Computed values

compound  space group  system  theory  remark  result
ZnHg2MgCd2S6  #8  -1% biaxial strain in the (001) plane  DD-RSH-CAM  -  calculated minimum vertical band gap 2.309 eV
cesium gold oxide Cs3AuO  #221  -  TASK  -  calculated minimum vertical band gap 1.288 eV
Na4BaP2  R-3m  -  GW (G0W0@PBEsol)  -  calculated minimum vertical band gap 1.592 eV
mercury oxide HgO2  #205  at 5 GPa  hybrid DFT (HSE06)  doubtful  calculated minimum vertical band gap 1.011 eV
LiTiRhPb intermetallic  #216  +1% uniaxial strain along [001], other dimensions held  DD-RSH-CAM  -  calculated minimum vertical band gap 1.794 eV
strontium silver telluride SrAg2Te2  #164  -  HISS+SOC  -  calculated minimum vertical band gap 1.817 eV; directional harmonic mean hole mass ⟨1/m_h*⟩⁻¹ 0.246 m_e
Ca2NI  #194  +1% biaxial strain in the (10-10) plane  DFT (r2SCAN)  -  calculated minimum vertical band gap 2.860 eV
rubidium sodium bismuth bromide RbNa2BiBr6  #146  -  hybrid DFT (HSE06)  -  calculated minimum vertical band gap 4.584 eV
calcium mercury fluoride Ca2HgF6  #71  -1.2% biaxial strain in the (001) plane  hybrid DFT (HSE06)  -  calculated minimum vertical band gap 5.042 eV
K3H2F  P-3m1  -  DFT (PBEsol)  -  calculated minimum vertical band gap 3.851 eV
Sn3Si2Ge  #44  -  MVS  -  calculated minimum vertical band gap 1.389 eV
In5PAs4  I-4m2  -  TPSSh  -  calculated minimum vertical band gap 0.329 eV